First-principles data

[DFT-HSE06] InGaZnO4 (indium gallium zinc oxide) (#10), complex of a Ga-on-Zn antisite defect and a Zn vacancy, cation-ordered structure, total magnetic moment 1 μB for q = 0 and 0 μB for q = -1 (remark: one charge is never the lowest (negative U); such values missed their lab check): PL FWHM (0 K, electron capture, initial charge 0) = 0.51 eV
[HISS] HfZrO4 (Pc), Rh on Hf's site, net spin 1 μB at charge -2 and 0 μB at charge -3, in a metastable form at charge -2 (remark: such values missed their lab check): PL FWHM (0 K, electron capture, initial charge -2) = 0.53 eV
[HISS] rutile germanium(IV) oxide, Mn at the Ge position, total spin moment of 3 μB in the 0 charge state and 4 μB in the -1 charge state (remark: such values missed their lab check): PL FWHM (0 K, electron capture, initial charge 0) = 0.75 eV, emission FWHM at 0 K for hole capture in charge state -1 = 0.67 eV
[DD-r2SCAN] beta-Si3N4 (P63/m), Mg on Si's site next to Si on N's site, on the N site with 3 Si neighbours at a mean 1.73 Å, net spin 0 μB at charge +1 and 1 μB at charge 0 (remark: such values missed their lab check): PL FWHM (0 K, electron capture, initial charge +1) = 0.57 eV, emission FWHM at 0 K for hole capture in charge state 0 = 0.55 eV
[DD-r2SCAN] 2H-aluminium nitride, complex of Mg at the Al position and an Al vacancy, total spin moment of 2 μB in the +2 charge state and 1 μB in the +1 charge state, with a metastable structure in the +1 charge state (remark: the same atoms are lower as another defect; one charge is never the lowest (negative U); such values missed their lab check): PL FWHM (0 K, electron capture, initial charge +2) = 0.58 eV
[HISS] rutile (titanium(IV) oxide), Mn at the Ti position, total spin moment of 3 μB in the 0 charge state and 4 μB in the -1 charge state (remark: depends on the cell's size; such values missed their lab check): PL FWHM (0 K, electron capture, initial charge 0) = 0.67 eV
[DD-r2SCAN] 4H-carborundum, complex of vanadium at the Si position and a C vacancy, on h-site C and h-site Si, spin moment 0 μB for charge -1 and 1 μB for charge -2, metastable state at charge -2 (remark: such values missed their lab check): emission FWHM at 0 K for hole capture in charge state -2 = 0.36 eV
[HISS] sapphire (aluminum(III) oxide), complex of C at the Al position and an O vacancy, total spin moment of 2 μB in the -1 charge state and 1 μB in the -2 charge state (remark: the same atoms are lower as another defect; it has rearranged away from the named sites; such values missed their lab check): PL FWHM (0 K, electron capture, initial charge -1) = 0.92 eV, emission FWHM at 0 K for hole capture in charge state -2 = 0.90 eV
[DFT-HSE06] diamond cubic elemental silicon, complex of In on a lattice site and In on a lattice site, total spin moment of 0 μB in the 0 charge state and 1 μB in the -1 charge state (remark: such values missed their lab check): emission FWHM at 0 K for hole capture in charge state -1 = 0.13 eV
[DFT-HSE06] rutile SnO2 (P42/mnm), Mo on Sn's site, net spin 1 μB at charge +1 and 2 μB at charge 0 (remark: such values missed their lab check): emission FWHM at 0 K for hole capture in charge state 0 = 0.56 eV
[DD-r2SCAN] MgO (Fm-3m), Au on Mg's site, net spin 0 μB at charge +3 and 1 μB at charge +2 (remark: such values missed their lab check): PL FWHM (0 K, electron capture, initial charge +3) = 0.76 eV
[HISS] quartz (silicon(IV) oxide) (#154), complex of As at the Si position and C at the O position, total spin moment of 1 μB in the +2 charge state and 0 μB in the +1 charge state (remark: it has rearranged away from the named sites; the same atoms are lower as another defect; such values missed their lab check): PL FWHM (0 K, electron capture, initial charge +2) = 0.70 eV
[HISS] monoclinic zirconium(IV) oxide (#14), Ta at the Zr position, total spin moment of 0 μB in the +1 charge state and 1 μB in the 0 charge state (remark: the host also self-traps holes; such values missed their lab check): emission FWHM at 0 K for hole capture in charge state 0 = 0.60 eV
[DFT-HSE06] Si2N2O (Cmc21), Bi on Si's site, net spin 0 μB at charge +1 and 1 μB at charge 0 (remark: such values missed their lab check): PL FWHM (0 K, electron capture, initial charge +1) = 0.53 eV, emission FWHM at 0 K for hole capture in charge state 0 = 0.52 eV
[DFT-HSE06] m-hafnium(IV) oxide, complex of Nb at the Hf position and Si at the Hf position, total spin moment of 2 μB in the -1 charge state and 1 μB in the -2 charge state, with a metastable structure in the -2 charge state (remark: the host also self-traps holes; such values missed their lab check): emission FWHM at 0 K for hole capture in charge state -2 = 0.49 eV
[DFT-HSE06] β-Ga2O3 (C2/m), F on O's site next to a vacancy of Ga, on the Ga site with 4 O neighbours at a mean 1.84 Å and the O site with 3 Ga neighbours at a mean 1.91 Å, net spin 1 μB at charge -1 and 0 μB at charge -2, in a metastable form at charge -1 (remark: such values missed their lab check): PL FWHM (0 K, electron capture, initial charge -1) = 0.59 eV